transition-state theory on optB88-vdW//r2SCAN+rVV10 gives the reaction O-H* + SiMe3(NEt2) → O-SiMe3* + HNEt2 (SiMe3(NEt2) = (diethylamino)trimethylsilane) on methylated a-SiO₂ (SiOCH model) with 2.8 Si-CH₃ and 1.4 OH per nm² (at a gas pressure of 10 Pa, in a 1.45 nm² simulation cell) (remark: r2SCAN+rVV10 missed its lab check on sticking probabilities; one patch of a glass that a learned potential made; the slab may have a lower form) an Arrhenius activation energy of the surface reaction starting from the adsorbed state at 250 °C of 0.48 eV, a log10 of the rate constant from the adsorbed state in s⁻¹ at 250 °C of 7.0, a lg(k_rev/s⁻¹), T = 250 °C of 0.2 and a log10 of the reaction probability at 250 °C of -2.7.

transition-state theory on rev-vdW-DF2//r2SCAN+rVV10 predicts that the reaction NH2* + Hacac → acac* + NH3 (Hacac = acetylacetone (enol)) on amorphous Si3N4 with 4.3 NH2 and 4.3 NH per nm² (1.16 nm² cell, gas at 10 Pa) (remark: this method missed its lab check on sticking probabilities; a higher saddle may lie on the way; an upper limit; its edge-sharing tetrahedra may be unusually reactive; one patch of a glass that a learned potential made; the slab has a lower form) has an Arrhenius activation energy of the surface reaction starting from the adsorbed state at 250 °C of 0.84 eV, a log10 of the rate constant from the adsorbed state in s⁻¹ at 250 °C of 3.5 and a log10 of the reaction probability at 250 °C of -8.5.

transition-state theory on optB88-vdW//r2SCAN+rVV10 predicts that the reaction Ru(tmm)(CO)3 → C7H5O3Ru* + H* (by C-H scission; Ru(tmm)(CO)3 = tricarbonyl(trimethylenemethane)ruthenium) at a full inhibitor layer of butylphosphonic acid (bound by BuPO3H2 → PC4H10O3* + ½ H2; 5.4 per nm²) on clean W(110) (at a gas pressure of 10 Pa, in a 1.48 nm² simulation cell) (remark: not checked against measurements; from a constrained structure, not a true saddle; the inhibitors move aside, over an unknown barrier; with estimated vibrations) has an Arrhenius activation energy of the surface reaction starting from the adsorbed state at 250 °C of 5.00 eV, a log10 of the rate constant from the adsorbed state in s⁻¹ at 250 °C of -37.8 and a log10 of the reaction probability at 250 °C of -50.7.

transition-state theory on r2SCAN+rVV10 predicts that the reaction Hf(OtBu)4 → C16H35HfO4* + H* (by C-H scission; Hf(OtBu)4 = tetrakis(tert-butoxo)hafnium) at a full inhibitor layer of acetic acid (bound by AcOH → C2H3O2* + ½ H2; 7.6 per nm²), less one molecule per cell, on clean Ru(0001) (at a gas pressure of 10 Pa, in a 1.57 nm² simulation cell) (remark: not checked against measurements; with estimated vibrations) has an Arrhenius activation energy of the surface reaction starting from the adsorbed state at 250 °C of 1.62 eV, a base-10 logarithm of the Arrhenius A factor for reaction from the adsorbed precursor state in s⁻¹ at 250 °C of 11.4, a log10 of the rate constant from the adsorbed state in s⁻¹ at 250 °C of -4.3, a lg(k_rev/s⁻¹), T = 250 °C of 7.9 and a log10 of the reaction probability at 250 °C of -18.9.

transition-state theory on rev-vdW-DF2//r2SCAN+rVV10 predicts that the reaction O-[C3H9Si]* + MoCp2H2 → O-MoH(C5H5)2* + [C3H9Si]H (MoCp2H2 = bis(cyclopentadienyl)dihydridomolybdenum) at a full inhibitor layer of (dimethylamino)trimethylsilane (bound by SiMe3(NMe2) + H* → SiC3H9* + C2H7N; 2.7 per nm²) on amorphous Al₂O₃ film surface with an areal OH density of 7.2/nm² (at a gas pressure of 10 Pa, in a 1.11 nm² simulation cell) (remark: not checked against measurements; from a constrained structure, not a true saddle; one patch of a glass that a learned potential made; the slab has a lower form; with estimated vibrations) has an Arrhenius activation energy of the surface reaction starting from the adsorbed state at 250 °C of 3.50 eV, a log10 of the rate constant from the adsorbed state in s⁻¹ at 250 °C of -21.4, a lg(k_rev/s⁻¹), T = 250 °C of -4.8 and a log10 of the reaction probability at 250 °C of -33.9.

transition-state theory on rev-vdW-DF2//r2SCAN+rVV10 gives the reaction Ru(EtCp)2 → C14H17Ru* + H* (by C-H scission; Ru(EtCp)2 = bis(ethylcyclopentadienyl)ruthenium) at a full inhibitor layer of 3-hexyne (bound by hexyne → C6H9* + ½ H2; 2.7 per nm²) on clean Cu(111) (at a gas pressure of 10 Pa, in a 1.48 nm² simulation cell) (remark: not checked against measurements; an unconfirmed saddle; the inhibitors move aside, over an unknown barrier; with estimated vibrations) an Arrhenius activation energy of the surface reaction starting from the adsorbed state at 250 °C of 1.65 eV, a log10 of the rate constant from the adsorbed state in s⁻¹ at 250 °C of -2.1, a lg(k_rev/s⁻¹), T = 250 °C of 6.8 and a log10 of the reaction probability at 250 °C of -15.9.